DFT results

[r²SCAN] orthorhombic Zr7N8 (Fmm2): net spin moment = 0.00 μ_B/atom